DFT results

formula; space group; system; functional; remark; result
monoclinic SrMoO4; C2/c, no. 15; Zr at the Mo position (Zr_Mo), 1 in 4; LAK; -; "total spin magnetic moment of the cell 2 μB; maximum spin magnetic moment on a single atom 0.680 μB"
orthorhombic NaLiTe(0 1 0) slab; Pnma, no. 62; 6.8 Å film; GW (G0W0@PBEsol); -; computed lowest direct band-gap energy E_dir 3.771 eV
Pb2HgF6; Immm; -; DFT-HSE06; -; computed band gap 4.22 eV
Sc3RuAg2; P4/mmm; -; PET-OMAD-S (machine-learned potential); -; bulk modulus B0 99 GPa
Zr8Pt2InGa5; I4/mmm; -; DFT-PBEsol; -; bulk modulus B0 123 GPa
monoclinic CeYRh2P2; Pc, no. 7; -; DFT-HSE06; -; "DOS within ~0.4 eV of EF 0.490 states/eV per atom; formation energy referenced to the I41md phases of YRhP and CeRhP 1.095 meV/atom"
half-Heusler NbCoGe; -; -; SevenNet-0 (machine-learned potential); -; volume per atom 16.0 Å³/atom
cubic LiO2(0 0 1) slab; Pa-3, no. 205; 4.8 Å film; rev-vdW-DF2; doubtful: it includes the strain energy of another functional's geometry; specific surface energy 0.16 J m-2
tetragonal Ta2MnFe; P4/mmm, no. 123; -; DFT-r2SCAN; -; "a-axis length 3.056 angstrom; cell parameter along the c axis 6.080 angstrom"
tetragonal YNi2Sb2(1 0 0) slab; P4/nmm, no. 129; 6.5 Å film; MACE-MPA-0 (machine-learned potential); -; specific surface energy 0.74 J m-2
PtPdTe3S; -; Au substituting for Pt in a sheet, 1 in 4; rVV10; -; DOS within ~0.4 eV of EF 0.526 states/eV per atom
Ti3TaNb; C2/m; (110) surface, 12.8 Å film; optB88-vdW; -; workfunction 3.77 eV
trigonal ordered In0.625Ga0.375Se0.5S0.5; P3m1, no. 156; neutral vacant Ga site (Va_Ga) (site 2 of 3), 48-atom cell; SOGGA; doubtful: the moment doesn't fit the electron count, so bands are partly filled on this k-mesh; "total spin magnetic moment of the cell 0.626 μB; maximum spin magnetic moment on a single atom 0.049 μB"
K2NaRhF6; Fm-3m; Ru substituting for Rh, 1 in 4; DFT-r2SCAN; -; "total spin magnetic moment of the cell 1 μB; maximum spin magnetic moment on a single atom 0.701 μB"
trigonal HgGeSe; P3m1, no. 156; -; PBEsol+D3(BJ); -; DOS within ~0.4 eV of EF 0.246 states/eV per atom
Ru6Al5P; Immm; -; DFT-r2SCAN; -; "a-axis length 4.182 angstrom; b lattice parameter 5.939 angstrom; cell parameter along the c axis 12.55 angstrom; crystallographic density Dx 8.225 g cm⁻³; average distance from each atom to its closest neighbor 2.515 angstrom; smallest interatomic separation 2.473 angstrom"
trigonal KCaBiI6(11-20) slab; P312, no. 149; 15.8 Å film; DFT-PBEsol; -; specific surface energy 0.18 J m-2
VNbW2O10; P4mm; neutral O vacancy (next to 1 Nb and 1 W), 28-atom cell; PBEsol+DMFT; -; "largest local d moment surviving at long times in the paramagnet 0.937 μB; max. instantaneous d moment 1.622 μB"
La4Ni3Sb8; P-4m2; Bi substituting for Sb (site 3 of 4), 6.25% Bi; WC; doubtful: the cells may differ in a second way, such as a distortion that only some of them made, so their differences needn't come from the stated change; DOS within ~0.4 eV of EF 0.611 states/eV per atom
tetragonal Zr6AuAg; I4/mmm, no. 139; -; EAM (force field); -; volume per atom 22.2 Å³/atom
monoclinic BaSnNb2O8(1 0 0) slab; C2/m, no. 12; 9.0 Å film; r2SCAN+rVV10; -; computed lowest direct band-gap energy E_dir 2.133 eV
tetragonal CoCu2; I4/mmm, no. 139; -; DFT-PBEsol; -; formation enthalpy 0.13 eV/atom
trigonal BaTiV2O8(10-10) slab; P-3m1, no. 164; 9.5 Å film; r2SCAN+D3(BJ); -; ionisation energy 7.54 eV
Zr3Ti3GeSi2; P-62m; -; DFT-r2SCAN; -; formation enthalpy -0.83 eV/atom
tetragonal V2PdCu; P4/mmm, no. 123; Ag at the Cu position (Ag_Cu), 1 in 8; rMS-RPBEl; -; DOS within ~0.4 eV of EF 0.964 states/eV per atom
tetragonal PdNiGe; P4/nmm, no. 129; -; DFT-HSE06; -; computed band gap 0.00 eV
tetragonal Zr2CrIr2CuAl2; P-4m2, no. 115; -; PBEsol+DMFT; -; "largest local d moment surviving at long times in the paramagnet 2.939 μB; max. instantaneous d moment 3.306 μB"
rhombohedral Sr2PtPd3; R-3m, no. 166; neutral vacant Pt site (Va_Pt), 24-atom cell, from the pure elements; DFT-HSE06; doubtful: it includes the strain energy of another functional's geometry; energy of formation 2.31 eV
La2Pt8P; Cm; neutral La-on-Pt antisite (site 2 of 5), 33-atom cell; SCAN+rVV10; -; DOS within ~0.4 eV of EF 0.473 states/eV per atom
FeCo4Ir7; P2/m; -; DFT-PBEsol; -; bulk modulus B0 299 GPa
orthorhombic LaCrB4; Cmmm, no. 65; -; DFT-r2SCAN; -; formation enthalpy -0.45 eV/atom
orthorhombic La8N2P4BiSb; Amm2, no. 38; -; DFT-PBEsol; -; volume per atom 27.8 Å³/atom